Simulation summary

optB88-vdW gives HfZrSe4 (space group P-3m1) a volume of 25.6 Å³ per atom.
PET-MAD-S 1.6 (machine-learned potential) gives BAs (space group P63/mmc) a formation energy of 1.10 eV per atom.